First-principles data

With DFT (r2SCAN), we obtain for AcRuCoO₆ [P312, No. 149] (-3% equibiaxial strain in (101̄0), other strain components zero) a mean nearest-neighbour distance of 1.921 Å, a smallest first-neighbour distance of ruthenium of 1.906 Å and a maximum first-shell bond length around ruthenium of 1.913 Å.
With DFT (r2SCAN), we obtain for trigonal barium disilicide (+1.6% axial strain along [112̄0] at fixed cross-section) a mean nearest-neighbour distance of 2.734 Å, a smallest first-neighbour distance of silicon of 2.446 Å and a maximum first-shell bond length around silicon of 2.464 Å.
Calculations on FePS₄ [C2/m, No. 12] (constrained to the FePSe₄ lattice) with r2SCAN+rVV10 yield a mean nearest-neighbour distance of 2.320 Å and an avg. NN distance at the S site (3 neighbors) of 2.336 Å.
Calculations on Pt2PdSe6 [P-31m] (+0.75% shear strain between [11-20] and [1-100]) with r2SCAN+D3(BJ) yield a mean nearest-neighbour distance of 2.511 Å, a smallest first-neighbour distance of platinum of 2.508 Å and a maximum first-shell bond length around platinum of 2.513 Å.
With r2SCAN+D3(BJ), we obtain for C₁₀H₇N₃ [P1̄, No. 2] (+2.4% equibiaxial strain in (010), other strain components zero) a mean nearest-neighbour distance of 1.149 Å, a smallest first-neighbour distance of hydrogen of 1.013 Å and a maximum first-shell bond length around hydrogen of 1.083 Å.
Calculations on rutile vanadium dioxide [P4₂/mnm, No. 136] (+2.4% axial strain along [110] at fixed cross-section) with DFT (r2SCAN) yield a mean nearest-neighbour distance of 1.918 Å, a smallest first-neighbour distance of oxygen of 1.910 Å and a maximum first-shell bond length around oxygen of 1.988 Å.
Calculations on Pt₆Mn₅Fe [C2/m, No. 12] (constrained to the Ni₆Mn₅Fe lattice) with DFT (PBEsol) (remark: doubtful) yield a mean nearest-neighbour distance of 2.403 Å and an avg. NN distance at the Pt site (12 neighbors) of 2.489 Å.
With DFT (r2SCAN), we obtain for bismuth iridate [Fd3̄m, No. 227] (+1.6% axial strain along [111] at fixed cross-section) a mean nearest-neighbour distance of 2.086 Å, a smallest first-neighbour distance of iridium of 2.019 Å and a maximum first-shell bond length around iridium of 2.038 Å.
With DFT (r2SCAN), we obtain for V₂Au₃Zn [P4/mmm, No. 123] (constrained to the V₂Pt₃Zn lattice) a mean nearest-neighbour distance of 2.698 Å and an avg. NN distance at the Au site (12 neighbors) of 2.713 Å.
With DFT (r2SCAN), we obtain for Sc₃Au₂Al₄ [C2/m, No. 12] (constrained to the Sc₃Au₂Ga₄ lattice) a mean nearest-neighbour distance of 2.645 Å and an avg. NN distance at the Al site (3 neighbors) of 2.533 Å.
With DFT (r2SCAN), we obtain for In2Sb2Al3As7 [R3m] (on the lattice of In2Ga2Al3As7) a mean nearest-neighbour distance of 2.451 Å and an avg. NN distance at the Sb site (4 neighbors) of 2.688 Å.
Calculations on Y₂Os₂CGe₂ [C2/m, No. 12] (constrained to the Y₂Fe₂CGe₂ lattice) with DFT (r2SCAN) yield a mean nearest-neighbour distance of 2.213 Å and an average Os-site bond length (first coordination sphere) of 1.853 Å.
Calculations on HgCdTe2 [P63mc] (on the lattice of HgZnTe2) with DFT (PBEsol) yield a mean nearest-neighbour distance of 2.723 Å and an avg. NN distance at the Cd site (4 neighbors) of 2.720 Å.
Calculations on Co₅Ag₃ [Pmm2, No. 25] (constrained to the Co₅Pd₃ lattice) with DFT (PBEsol) yield a mean nearest-neighbour distance of 2.459 Å and an avg. NN distance at the Ag site (12 neighbors) of 2.607 Å.
Calculations on La₄SnPbO₁₀ [P2/m, No. 10] (+4.5% axial strain along [010] at fixed cross-section) with hybrid DFT (HSE06) yield a mean nearest-neighbour distance of 2.264 Å, a smallest first-neighbour distance of tin of 2.044 Å and a maximum first-shell bond length around tin of 2.219 Å.
Calculations on TlAgMnSnCl₆ [R3, No. 146] (constrained to the TlAgMnSnBr₆ lattice) with DFT (r2SCAN) yield a mean nearest-neighbour distance of 2.670 Å and an average Cl-site bond length (first coordination sphere) of 2.917 Å.